DFT results

r2SCAN meta-GGA gives Sc2IrCuAl4 [Amm2] a NN Cu–Al separation of 2.48 angstrom, a NN Ir–Al separation of 2.51 angstrom, a NN Sc–Cu separation of 2.71 angstrom and a NN Sc–Ir separation of 2.73 angstrom.
r2SCAN+rVV10 predicts that RbAuCl4 [C2/c] has a NN Au–Cl separation of 2.29 angstrom and a NN Rb–Cl separation of 3.35 angstrom.
r2SCAN+rVV10 predicts that C13H12Cl3N3Zn [No. 2] has a NN Zn–Cl separation of 2.22 angstrom.
r2SCAN meta-GGA predicts that Ni7Ge [P-6m2] has a minimum Ni–Ni interatomic distance of 2.43 angstrom and a NN Ni–Ge separation of 2.48 angstrom.